Calculated properties

Within LAK on r2SCAN geometries, an In atom (bonded to 5 O; 3.93 Å from the defect) at an O vacancy holding one H (charge -1; as H on metal; the missing O was bonded to 2 In, 1 Ga and 1 Zn; nearest metals Ga at 1.8 Å, In at 1.9 Å, Zn at 2.6 Å, In at 3.0 Å and Ga at 3.6 Å) in amorphous In-Ga-Zn oxide (In:Ga:Zn = 1:3:2) (remark: such values missed their lab check, which had only other elements; a learned potential made the glass; it may ionize in a larger cell; metals trap two of the electrons, and in HSE06 such forms are almost never as stable as charge +1) is found to have a quadrupole coupling C_Q of ¹¹⁵In of -199 MHz. An In atom (bonded to 5 O; to 6 O without the defect; 2.45 Å from the defect) at an O vacancy (charge +2; the missing O was bonded to 2 In, 1 Ga and 1 Zn; nearest metals In at 2.3 Å, Zn at 2.4 Å, In at 2.5 Å, Ga at 2.8 Å and Zn at 3.3 Å) in amorphous InGaZnO4 was studied in r2SCAN meta-GGA (remark: such values missed their lab check, which had only other elements; a learned potential made the glass), where its quadrupole coupling C_Q of ¹¹⁵In equals 236 MHz and its field-gradient asymmetry η equals 0.79. Within LAK on r2SCAN geometries, an In atom (bonded to 6 O; 3.26 Å from the defect) at interstitial H (charge -1; as H on metal; nearest metals Ga at 1.7 Å, In at 1.8 Å, Zn at 2.7 Å, In at 3.2 Å and In at 3.3 Å) in amorphous In-Ga-Zn oxide (In:Ga:Zn = 3:1:1) (remark: such values missed their lab check, which had only other elements; a learned potential made the glass; usually not the lowest form at this charge) is found to have a quadrupole coupling C_Q of ¹¹⁵In of 195 MHz. Within LAK on r2SCAN geometries, an In atom (bonded to 6 O at 2.06 to 2.25 Å) in amorphous InGaZnO_x (In/Ga/Zn molar ratio 2/1/1) (quenched sample no. 6, free of defects) (remark: such values missed their lab check, which had only other elements; a learned potential made the glass) is found to have a quadrupole coupling C_Q of ¹¹⁵In of -259 MHz. Within r2SCAN meta-GGA, an In atom (bonded to 6 O; 3.35 Å from the defect) at interstitial H (charge -1; as a hydroxyl; nearest metals Ga at 2.3 Å, Ga at 2.8 Å, In at 2.9 Å, Zn at 2.9 Å and In at 3.3 Å) in amorphous InGaZnO_x (In/Ga/Zn molar ratio 2/2/1) (remark: such values missed their lab check, which had only other elements; a learned potential made the glass; metals trap two of the electrons, and in HSE06 such forms are almost never as stable as charge +1; includes a lasting rearrangement of the glass) is found to have a quadrupole coupling C_Q of ¹¹⁵In of 278 MHz and a field-gradient asymmetry η of 0.01. Within r2SCAN meta-GGA, an In atom (bonded to 6 O; 3.04 Å from the defect) at interstitial H (charge +1; as a hydroxyl; nearest metals In at 2.5 Å, In at 2.7 Å, In at 2.7 Å, In at 2.9 Å and In at 3.0 Å) in amorphous indium-gallium oxide (3:1 In:Ga) (remark: such values missed their lab check, which had only other elements; a learned potential made the glass; includes a lasting rearrangement of the glass) is found to have a quadrupole coupling C_Q of ¹¹⁵In of -92 MHz and a field-gradient asymmetry η of 0.77. Within LAK on r2SCAN geometries, an In atom (bonded to 6 O; 2.59 Å from the defect) at an O vacancy holding one H (charge +1; as H on metal; the missing O was bonded to 4 In; nearest metals In at 2.1 Å, In at 2.2 Å, In at 2.3 Å, In at 2.6 Å and In at 3.5 Å) in amorphous InGaZnO_x (In/Ga/Zn molar ratio 10/1/1) (remark: such values missed their lab check, which had only other elements; a learned potential made the glass) is found to have a quadrupole coupling C_Q of ¹¹⁵In of 232 MHz. An In atom (bonded to 4 O at 2.02 to 2.12 Å) in amorphous InGaZnO_x (In/Ga/Zn molar ratio 2/1/2) (quenched sample no. 2, free of defects) was studied in r2SCAN with semicore states (remark: such values missed their lab check, which had only other elements; a learned potential made the glass; the sign means little, as η is near 1), where its quadrupole coupling C_Q of ¹¹⁵In equals -222 MHz. An In atom (bonded to 5 O at 2.09 to 2.27 Å) in amorphous In-Ga-Zn oxide (In:Ga:Zn = 3:2:1) (defect-free, quenched sample 1) was studied in LAK on r2SCAN geometries (remark: such values missed their lab check, which had only other elements; a learned potential made the glass), where its quadrupole coupling C_Q of ¹¹⁵In equals 263 MHz. Within r2SCAN with semicore states, an In atom (bonded to 5 O at 2.04 to 2.45 Å) in amorphous InGaZnO_x (In/Ga/Zn molar ratio 3/1/2) (quenched sample no. 6, free of defects) (remark: such values missed their lab check, which had only other elements; a learned potential made the glass) is found to have a quadrupole coupling C_Q of ¹¹⁵In of -300 MHz. An In atom (bonded to 5 O; to 6 O without the defect; 2.45 Å from the defect) at an O vacancy (charge +2; the missing O was bonded to 2 In, 1 Ga and 1 Zn; nearest metals In at 2.4 Å, In at 2.5 Å, Zn at 2.6 Å, Ga at 2.8 Å and Zn at 2.9 Å) in amorphous InGaZnO_x (In/Ga/Zn molar ratio 2/1/3) was studied in LAK on r2SCAN geometries (remark: such values missed their lab check, which had only other elements; a learned potential made the glass), where its quadrupole coupling C_Q of ¹¹⁵In equals -183 MHz. Within LAK on r2SCAN geometries, an In atom (bonded to 6 O; to 5 O without the defect; 2.67 Å from the defect) at interstitial H (charge +1; as a hydroxyl; nearest metals In at 2.5 Å, In at 2.7 Å, In at 2.7 Å, Zn at 2.8 Å and Zn at 3.0 Å) in amorphous InGaZnO_x (In/Ga/Zn molar ratio 5/1/6) (remark: such values missed their lab check, which had only other elements; a learned potential made the glass; the sign means little, as η is near 1) is found to have a quadrupole coupling C_Q of ¹¹⁵In of -160 MHz. Within LAK on r2SCAN geometries, an In atom (bonded to 6 O; 3.74 Å from the defect) at interstitial H (charge -1; as H on metal; nearest metals In at 1.9 Å, In at 2.0 Å, In at 2.8 Å, In at 2.8 Å and In at 3.3 Å) in amorphous form of In2O3 (remark: such values missed their lab check, which had only other elements; a learned potential made the glass; usually not the lowest form at this charge; the sign means little, as η is near 1) is found to have a quadrupole coupling C_Q of ¹¹⁵In of -257 MHz. Within LAK on r2SCAN geometries, an In atom (bonded to 4 O; to 5 O without the defect; 2.50 Å from the defect) at an O vacancy holding one H (charge +1; as H on metal; the missing O was bonded to 1 In, 1 Ga and 2 Zn; nearest metals Ga at 1.9 Å, Zn at 2.0 Å, In at 2.5 Å, Zn at 2.6 Å and Zn at 3.3 Å) in amorphous InGaZnO_x (In/Ga/Zn molar ratio 1/1/4) (remark: such values missed their lab check, which had only other elements; a learned potential made the glass) is found to have a quadrupole coupling C_Q of ¹¹⁵In of -210 MHz. An In atom (bonded to 4 O; to 5 O without the defect; 2.03 Å from the defect) at an O vacancy holding one H (charge -1; as H on metal; the missing O was bonded to 1 In, 1 Ga and 2 Zn; nearest metals Zn at 1.6 Å, In at 2.0 Å, In at 2.2 Å, Zn at 2.3 Å and Ga at 3.0 Å) in amorphous In-Ga-Zn oxide (In:Ga:Zn = 4:2:3) was studied in HSE06 on r2SCAN geometries (remark: such values missed their lab check, which had only other elements; a learned potential made the glass; it may ionize in a larger cell; metals trap two of the electrons, and in HSE06 such forms are almost never as stable as charge +1), where its quadrupole coupling C_Q of ¹¹⁵In equals -81 MHz. An In atom (with a share of the trapped electrons; neighbours O at 2.06, 2.23, 2.24 and 2.26 Å; nearest metal Zn at 2.73 Å; 4.39 Å from the defect) at interstitial H (charge -1; as a hydroxyl; nearest metals Zn at 2.4 Å, Zn at 2.5 Å, In at 2.5 Å, In at 2.6 Å and In at 2.7 Å) in amorphous indium-zinc oxide (1:1 In:Zn) was studied in r2SCAN meta-GGA (remark: such values missed their lab check, which had only other elements; a learned potential made the glass; it may ionize in a larger cell; metals trap two of the electrons, and in HSE06 such forms are almost never as stable as charge +1; includes a lasting rearrangement of the glass), where its quadrupole coupling C_Q of ¹¹⁵In equals -230 MHz and its field-gradient asymmetry η equals 0.55.